## Na<sub>2</sub>BaPa<sub>2</sub>O<sub>7</sub> (I4/mmm)
r2SCAN results
electron effective mass: 13.00 m_e

## Mn<sub>5</sub>Si<sub>3</sub>O<sub>12</sub> (I4<sub>1</sub>/a)
r2SCAN+U results
formation energy: -2.5 eV/atom

## ZnMnO<sub>2</sub> (I-42d)
r2SCAN+U results
quadrupole coupling size (Mn): 8.10 MHz
highest NQR line (Mn): 2.43 MHz
field gradient Vzz (O): 1.94 ×10²¹ V/m²
field gradient's asymmetry (O): 0.96
quadrupole coupling size (O): 1.20 MHz
highest NQR line (O): 0.320 MHz

## Zr<sub>2</sub>TiCu (P4/mmm)
r2SCAN results
electrons per atom (filled shells, Zr 4d): 3.3
band centre from the Fermi level (filled shells, Zr 4d): -1.63 eV
electrons per atom (filled shells, Ti 3d): 2.8
band centre from the Fermi level (filled shells, Ti 3d): -1.14 eV
electrons per atom (filled shells, Cu 3d): 9.7
band centre from the Fermi level (filled shells, Cu 3d): -3.45 eV

## NaCrZr<sub>2</sub>F<sub>11</sub> (C2/m)
r2SCAN+U results
nearest neighbours (Zr–F): 1.95 Å
nearest neighbours (Cr–F): 1.98 Å
nearest neighbours (Na–F): 2.20 Å

## TiCrGaC (P-6m2)
r2SCAN results
resistivity times mean free path along worst axis: 78.9 ×10⁻¹⁶ Ω m²
spin polarisation of current: -53 %

## Li<sub>2</sub>YNpCl<sub>8</sub> (P2/m)
r2SCAN+rVV10 shifted to the HSE06 gap results
refractive index at 589 nm (at 38° from a): 1.75
refractive index at 589 nm (at 40° from c): 1.81
refractive index at 589 nm (along b): 1.85

## Ga<sub>2</sub>(SeO<sub>3</sub>)<sub>3</sub> (P6<sub>3</sub>/m)
r2SCAN shifted to the HSE06 gap results
refractive index at 589 nm (across c): 1.69
refractive index at 589 nm (along c): 1.79

## Au<sub>5</sub>As (Amm2)
r2SCAN results
states at the Fermi level per eV per atom of its element (Au 5d): 0.076
states at the Fermi level per eV per atom of its element (As 4s): 0.022
states at the Fermi level per eV per atom of its element (As 4p): 0.42

## NaTl<sub>2</sub> (I4/mmm)
r2SCAN results
computed band gap: 0.0 eV

## Na2UTiN4 (P2/m)
r2SCAN results
field gradient Vzz (Ti): -7.03 ×10²¹ V/m²
field gradient's asymmetry (Ti): 0.56
quadrupole coupling size (Ti): 42.0 MHz
highest NQR line (Ti): 8.70 MHz

## Y<sub>2</sub>ScS<sub>3</sub> (P-3m1)
r2SCAN results
states at the Fermi level: 0.48 per eV per atom

## Li6HgSn (R-3m)
r2SCAN results
nearest neighbours (Li–Li): 2.66 Å
nearest neighbours (Li–Hg): 2.81 Å
nearest neighbours (Li–Sn): 2.84 Å

## NpAsSe (P21/m)
r2SCAN results
bulk over shear modulus: 1.41
longitudinal sound speed: 3.81 km/s
transverse sound speed: 2.30 km/s
mean sound speed: 2.54 km/s
Debye temperature: 264 K
minimum lattice thermal conductivity: 0.57 W/(m K)

## Sc<sub>6</sub>Rh<sub>2</sub>In (Immm)
r2SCAN results
states at the Fermi level per eV per atom of its element (Sc 3d): 1.13
states at the Fermi level per eV per atom of its element (Rh 4d): 0.21
states at the Fermi level per eV per atom of its element (In 5s): 0.024
states at the Fermi level per eV per atom of its element (In 5p): 0.30

## Y5Au (C2/m)
r2SCAN results
elastic constant (C46): -4.6 GPa

## Rb<sub>2</sub>K<sub>2</sub>OsO<sub>4</sub> (C2/m)
HSE06 results
computed band gap: 2.1 eV

## Y7Al (Fm-3m)
r2SCAN results
states at the Fermi level per eV per atom of its element (Y 4d): 0.67
states at the Fermi level per eV per atom of its element (Al 3p): 0.41

## MgRh<sub>3</sub>B (P6<sub>3</sub>/mmc)
r2SCAN results
volume: 13 Å³/atom

## TlAlSnTe<sub>3</sub> (Cmcm)
r2SCAN+rVV10 results
formation energy: -0.4 eV/atom

## AcCuO3 (Pm-3m)
r2SCAN results
mean Bader charge (Cu): 1.39 e
mean Bader charge (Ac): 2.30 e
mean Bader charge (O): -1.23 e

## C13H18BrNO2S (P-1)
r2SCAN+rVV10 results
hole mass (at 14° from [101]): 12 m_e
hole mass (at 15° from the normal to the ac plane): 17 m_e

## AgUF6 (R-3)
r2SCAN+U shifted to the HSE06 gap results
onset of direct absorption at 1 per μm: 3.87 eV
computed onset above band gap: 0.08 eV
onset of direct absorption at 10 per μm: 3.98 eV
direct absorption at 589 nm: 0.00 per μm
efficiency of an ideal solar cell 0.5 μm thick by direct absorption: 0.2 %

## GdFeC<sub>2</sub> (Amm2)
r2SCAN results
mean Bader charge (Gd): 1.72 e
mean Bader charge (Fe): 0.42 e
mean Bader charge (C): -1.07 e

## Sr<sub>2</sub>CoOsO<sub>6</sub> (P-1)
r2SCAN+U results
electrons per atom (filled shells, Co 3d): 7.1
band centre from the Fermi level (filled shells, Co 3d): -3.59 eV
electrons per atom (filled shells, Os 5d): 5.1
band centre from the Fermi level (filled shells, Os 5d): -5.45 eV
electrons per atom (filled shells, O 2p): 5.1
band centre from the Fermi level (filled shells, O 2p): -3.79 eV

## BaIr<sub>2</sub>BP (I4mm)
r2SCAN results
remark: metallic, and in good metals electrons carry most of the heat
electronic thermal conductivity by Wiedemann Franz at 300 K: 22 W/(m K)
bulk over shear modulus: 1.67
longitudinal sound speed: 4.42 km/s
transverse sound speed: 2.55 km/s
mean sound speed: 2.83 km/s
Debye temperature: 318 K
minimum lattice thermal conductivity: 0.75 W/(m K)

## Sn<sub>2</sub>P<sub>5</sub>O<sub>15</sub> (Pc)
r2SCAN results
mean Bader charge (Sn): 1.88 e
mean Bader charge (P): 3.88 e
mean Bader charge (O): -1.54 e

## CrMnRuSn (F-43m)
r2SCAN results
permittivity at 633 nm (ε1): 8.3
permittivity at 633 nm (ε2): 19

## CaFe<sub>2</sub>Ga<sub>2</sub>C (P4/mmm)
r2SCAN results
mean Bader charge (Ca): 1.33 e
mean Bader charge (Fe): 0.33 e
mean Bader charge (Ga): -0.37 e
mean Bader charge (C): -1.26 e

## CsPbFe<sub>2</sub>Br<sub>8</sub> (Cm)
r2SCAN+U+rVV10 results
hole mass (along a): 14 m_e
hole mass (along b): 20 m_e

## CsFeInH<sub>6</sub> (P312)
r2SCAN results
energy above hull: 45 meV/atom
cohesive energy: 2.49 eV/atom
density: 4.30 g/cm³

## Ru9Zn7Sb8 (Fm-3m)
r2SCAN results
states at the Fermi level: 0.38 per eV per atom